First-principles data

Formula	Symmetry	System	Functional	BEEF-vdW ensemble uncertainty in the Cl adsorption energy [eV]
Ti7Sn4	R-3m	(02-21) surface	the study of adsorption in BEEF-vdW (on RPBE's structures)	0.15